CaPb2SnTe4 (P4/mmm) by r²SCAN+rVV10 → cell volume per atom 33.2 A^3/atom
MnRu7Si8 (R3) by DFT (r2SCAN) → cell volume per atom 13.0 A^3/atom
MgGa2SnO6 (Pna21) by DFT (r2SCAN) → cell volume per atom 10.9 A^3/atom
ZrTaCo2 (P21/m) by DFT-PBEsol → cell volume per atom 14.8 A^3/atom
ZrTa2O7 (C2/c) by DFT (r2SCAN) → cell volume per atom 12.3 A^3/atom
FeTiAsSe2 (P21/m) by r²SCAN+rVV10 → cell volume per atom 19.1 A^3/atom
CaCr2S4 (Pnma) by DFT (r2SCAN) → cell volume per atom 17.9 A^3/atom
Ru3Bi5 (Cmce) by r²SCAN+rVV10 → cell volume per atom 25.9 A^3/atom
Ag7BiGe3O12 (P312) by r²SCAN+rVV10 → cell volume per atom 13.2 A^3/atom
Sc4ZrO2N4 (C2/m) by DFT (r2SCAN) → cell volume per atom 12.4 A^3/atom
C6H2O2N4Se9S2 (C2) by HSE06+D3 → cell volume per atom 18.4 A^3/atom
Nb3Ge5 (P-4n2) by DFT (r2SCAN) → cell volume per atom 17.7 A^3/atom
Mn2TiSn (Fm-3m) by DFT (r2SCAN) → cell volume per atom 16.2 A^3/atom
tin carbide (P-1) by r²SCAN+rVV10 → cell volume per atom 18.5 A^3/atom
Mn2IrPd3Zn3 (P-1) by DFT (r2SCAN) → cell volume per atom 14.0 A^3/atom
Y2MgO4 (P21/m) by DFT (r2SCAN) → cell volume per atom 12.9 A^3/atom